- Rb3K3Hg3Te2Se (Imm2): HSE06 (remark: doubtful: it includes the strain energy of another functional's geometry) mixing enthalpy with respect to F4̄3m RbKHgTe and F4̄3m RbKHgSe -1.038 meV/atom